Calculations on LuSeF (space group P4/nmm) with HSE06 (remark: doubtful: it includes the strain energy of another functional's geometry) yield an E_f of -2.95 eV atom⁻¹.
With rVV10, we obtain for ordered SnS₁.₅Se₀.₅ (space group P3̄m1) an E_f of -0.44 eV atom⁻¹.
Calculations on KTlSe₂ (space group I4/mcm) with LDA yield an E_f of -0.67 eV atom⁻¹.
Calculations on InGa₃BAs₅ (space group Cm) with GGA-PBEsol yield an E_f of -0.14 eV atom⁻¹.
With r²SCAN+SOC, we obtain for CsMgAuTe2 (space group Cmme) an E_f of -0.91 eV atom⁻¹.
Calculations on SrHfPd₂ (space group P4/mmm) with rVV10 yield an E_f of -0.63 eV atom⁻¹.
Calculations on Y₂AgO₂ (space group I4/mmm) with MS0 yield an E_f of -2.65 eV atom⁻¹.
Calculations on NaMgAs (space group R3̄m) with GGA-PBEsol yield an E_f of -0.60 eV atom⁻¹.
Calculations on K₂RbIrH₆ (space group Fm3̄m) with PET-OMAD-S+D3(BJ) (machine-learned potential) yield an E_f of -0.42 eV atom⁻¹.
With HSE06, we obtain for CrFePt₂Pd₂Cu₂ (space group C222) (remark: not the ground state) an E_f of -0.35 eV atom⁻¹.
Calculations on Al₄AsSe₃ (space group I4/mmm) with RPA@r²SCAN yield an E_f of -0.54 eV atom⁻¹.
With GGA-PBEsol, we obtain for Lu₃ScS₃O₄ (space group Amm2) an E_f of -2.88 eV atom⁻¹.